Calculated properties

Compound; Space group; Functional; Conduction-band effective mass [mₑ]
YAgSe2; P-421m; SCAN+rVV10; 0.36